According to PBEsol, cadmium incorporated on the aluminum sublattice in Cs2LiAlCl6 (Fm-3m) (1 out of 4) has a ΔE_sub of 3.57 eV.

At the PBEsol level, sulfur incorporated on the oxygen sublattice in CsRbSn2O3 (R-3m) (1 out of 12) shows a ΔE_sub of 2.02 eV.

According to SOGGA11, palladium incorporated on the copper sublattice in Nb5Cu4Si4 (I4/m) (1 out of 12) (remark: doubtful: it includes the strain energy of another functional's geometry) has a ΔE_sub of -0.70 eV.

According to PBEsol, barium incorporated on the lanthanum sublattice in La2Ag3CuAl4 (C222) (1 out of 6) has a ΔE_sub of 0.98 eV.

At the PET-OMat-S (machine-learned potential) level, arsenic incorporated on the germanium sublattice in BaAuAl2Ge (I4mm) (1 out of 5) shows a ΔE_sub of -0.34 eV.

According to HSE06, iodine incorporated on the selenium sublattice in a sheet of ordered GaSe0.5S0.5 (1 out of 8) has a ΔE_sub of 1.99 eV.

At the MACE-MPA-0 (machine-learned potential) level, bromine incorporated on the oxygen sublattice (site 4 of 8) in silica (SiO2) (C2/m) (1 out of 24) shows a ΔE_sub of 5.56 eV.

At the LDA level, germanium incorporated on the silicon sublattice in NiSiP2 (P3m1) (1 out of 9) (remark: doubtful: it includes the strain energy of another functional's geometry) shows a ΔE_sub of 0.36 eV.

According to MS-PBEl, palladium incorporated on the platinum sublattice in Ru2PtCuAl2 (P4/mmm) (1 out of 4) has a ΔE_sub of 0.16 eV.

At the HSE06 level, silicon incorporated on the arsenic sublattice in Rb2SrCaAs2 (P-4m2) (1 out of 8) (remark: doubtful: it includes the strain energy of another functional's geometry) shows a ΔE_sub of 2.96 eV.

According to r2SCAN, lead incorporated on the titanium sublattice in HfTi2N (Cmmm) (1 out of 18) has a ΔE_sub of 3.29 eV.

According to PBEsol, yttrium incorporated on the niobium sublattice in L10 NbIr (1 out of 16) (remark: doubtful) has a ΔE_sub of 0.72 eV.

According to r2SCAN, platinum incorporated on the palladium sublattice (4-fold site) in Ca2MgPd3As4 (P-4m2) (1 out of 12) has a ΔE_sub of 0.03 eV.

At the rev-vdW-DF2 level, Zn substituting for In (6-fold site) in In2HfSe3 (P21/m) (1 in 8) (remark: doubtful: it includes the strain energy of another functional's geometry) shows a ΔE_sub of 0.93 eV.

At the r2SCAN+rVV10 level, zinc incorporated on the magnesium sublattice in Sr4Mg3 (Cmmm) (1 out of 12) shows a ΔE_sub of 0.29 eV.

According to optB88-vdW, Te substituting for Se (next to 3 Pt) in HfPtS2Se2 (P3m1) (1 in 8) (remark: doubtful: it includes the strain energy of another functional's geometry) has a ΔE_sub of 0.24 eV.

At the PET-OMat-S (machine-learned potential) level, palladium incorporated on the rhodium sublattice in Ti2Rh (I4/mmm) (1 out of 9) shows a ΔE_sub of 0.56 eV.

According to SevenNet-l3i5 (machine-learned potential), manganese incorporated on the cobalt sublattice in Co2Al3 (I4/mmm) (1 out of 10) has a ΔE_sub of 0.64 eV.

According to PET-OMAD-S (machine-learned potential), Cd substituting for Ga in Rh7Ga (Fm-3m) (1 in 4) has a ΔE_sub of 1.61 eV.

At the LDA level, bismuth incorporated on the cobalt sublattice in TiCoSi (P-62m) (1 out of 9) (remark: doubtful: it includes the strain energy of another functional's geometry) shows a ΔE_sub of 3.93 eV.

According to PBEsol, mercury incorporated on the gallium sublattice (site 2 of 2) in Ga3BP4 (P-4m2) (1 out of 12) has a ΔE_sub of 1.66 eV.

According to r2SCAN, Br substituting for S (next to 4 Cd) in Cd4ZnS5 (I-4) (1 in 15) has a ΔE_sub of 1.05 eV.

At the HSE06 level, iron incorporated on the beryllium sublattice (next to 10 Be, 1 Ni and 3 Zn) in Be6NiZn (R-3m) (1 out of 24) shows a ΔE_sub of 0.64 eV.

At the SCAN+rVV10 level, cadmium incorporated on the strontium sublattice in strontium orthostannate (Sr2SnO4) (Cmce) (1 out of 8) (remark: doubtful: it includes the strain energy of another functional's geometry) shows a ΔE_sub of 4.63 eV.

According to SevenNet-l3i5 (machine-learned potential), Li substituting for Ag (site 1 of 3) in Ag5Cu4 (R3) (1 in 20) has a ΔE_sub of -0.55 eV.

At the OFR2 level, Al substituting for Fe in V3Fe (Pm-3n) (1 in 8) (remark: doubtful: it includes the strain energy of another functional's geometry) shows a ΔE_sub of 0.02 eV.

According to optB88-vdW, Ba substituting for Ca in CaF2 (Pnma) (1 in 8) (remark: doubtful: it includes the strain energy of another functional's geometry) has a ΔE_sub of 0.68 eV.

According to r2SCAN, lithium incorporated on the gold sublattice in La3Au2Ag3 (P31m) (1 out of 6) has a ΔE_sub of 1.91 eV.

At the r2SCAN level, nickel on a lattice site in lonsdaleite germanium (1 out of 48) (remark: doubtful) shows a ΔE_sub of 1.13 eV.

At the r2SCAN level, palladium incorporated on the vanadium sublattice in TaVO5 (Pnma) (1 out of 4) shows a ΔE_sub of 11.61 eV.

According to r2SCAN-L, lithium incorporated on the palladium sublattice in TiPd2 (I4/mmm) (1 out of 18) (remark: doubtful: it includes the strain energy of another functional's geometry) has a ΔE_sub of 0.36 eV.

According to r2SCAN+D3(BJ)-ATM, silver incorporated on the magnesium sublattice (14-fold site) in Mg4Zn3 (P6/mmm) (1 out of 24) has a ΔE_sub of -0.13 eV.